Compound	System	Theory	Remark	Result
H-terminated Si(100)-(2×1) (one H per dimer atom)	band of the antisymmetric Mo-Cl stretch of Cl bonded to Mo (the lower in wavenumber of 2 such; one mode per cell) at the reacting site after the step Si-H* + MoCl5 → Si-MoCl4* + HCl, 1.2 nm² cell	r²SCAN+rVV10	not checked against measurements; this method's intensities are noisy on Si and Ge, and weak ones by twofold or more; the product may have lower forms	IR intensity per cell with the field normal to the surface 0.5 km/mol
(101)-oriented alpha-cristobalite SiO$_2$ with 4.9 Q3 Si-OH surface sites per nm²	band of the rock of CH3 bonded to C (mixed with the bend of CH bonded to two C and Hf; the higher in wavenumber of 2 such; 3 modes per cell) at the reacting site after the step O-H* + Hf(MeCp)2Me(OMe) → O-Hf(MeCp)2(OMe)* + CH4, 1.6 nm² cell	DFT (PBEsol)	not checked against measurements; the product may have lower forms; rough, from few k-points	total in-plane IR intensity per cell (both components added) 67 km/mol